## Cl6MnNa2Pb (R3), neutral point defect Cl_i, supercell of 30 atoms
HSE06 results
calculated widest gap near the Fermi level: 2.095 eV
calculated gap between filled and empty levels: 1.387 eV
net spin moment of the cell: 14 μB
largest spin moment on one atom: 4.607 μB

## Bi2S3Sb2Se3 (Pmc21), atomically thin sheet, 2-layer-thick film
rev-vdW-DF2 results
remark: doubtful
electron affinity: 4.65 eV